First-principles data

At the DFT-r2SCAN level, PbGaIO6 [P312] shows a ΔHf of -1.08 eV per atom.
According to DFT-r2SCAN, Mo3CoB3 [Cmcm] has a ΔHf of -0.48 eV per atom.
At the r²SCAN+rVV10 level, BaAu2SiSe4 [I222] shows a ΔHf of -0.84 eV per atom.
At the DFT-r2SCAN level, MoFe2Pt9 [P4/mmm] shows a ΔHf of -0.28 eV per atom.
At the DFT-r2SCAN level, Y3NiGe3 [C2/m] shows a ΔHf of -0.91 eV per atom.
At the DFT-r2SCAN level, BaPt2Sn2 [C2/m] shows a ΔHf of -0.82 eV per atom.
According to r²SCAN+rVV10, CuPCl [R-3m] has a ΔHf of -0.50 eV per atom.
According to r²SCAN+rVV10, CsCuAmSe3 [Cmcm] has a ΔHf of -1.28 eV per atom.
At the DFT-r2SCAN level, Zr2TiIr2In3 [Amm2] shows a ΔHf of -0.67 eV per atom.
According to DFT-r2SCAN, Mn8N [P42/mnm] has a ΔHf of -0.16 eV per atom.
At the r²SCAN+rVV10 level, RbCdAsCl6 [P312] shows a ΔHf of -1.35 eV per atom.
At the r²SCAN+rVV10 level, NH4HS2O7 [P21/c] shows a ΔHf of -1.10 eV per atom.
At the DFT-r2SCAN level, LaAu2Ga [P63/mmc] shows a ΔHf of -0.71 eV per atom.
According to DFT-r2SCAN, LaIrAuSn2 [P4/nmm] has a ΔHf of -0.72 eV per atom.
According to DFT-r2SCAN, TaFe6Al5 [P2/m] has a ΔHf of -0.19 eV per atom.
At the DFT-r2SCAN level, Cu5SnGe [P4/mmm] shows a ΔHf of 0.08 eV per atom.
At the r²SCAN+rVV10 level, AuTlSb [Pna21] shows a ΔHf of -0.10 eV per atom.
According to DFT-r2SCAN, WMoB2 [I-4m2] has a ΔHf of -0.46 eV per atom.
According to DFT-r2SCAN, Sc2VB6 [P6/mmm] has a ΔHf of -0.88 eV per atom.
At the DFT-r2SCAN level, Sc2AgSn [Fm-3m] shows a ΔHf of -0.50 eV per atom.
At the DFT-r2SCAN level, ScCo5Al4 [P4/mmm] shows a ΔHf of -0.45 eV per atom.
At the r²SCAN+U level, BaSm2CoO5 [Immm] shows a ΔHf of -3.08 eV per atom.
According to DFT-r2SCAN, Am2PN4 [Pnma] has a ΔHf of -1.09 eV per atom.
At the DFT-r2SCAN level, NaMg2(SeO3)2(OH) [Pnma] shows a ΔHf of -1.78 eV per atom.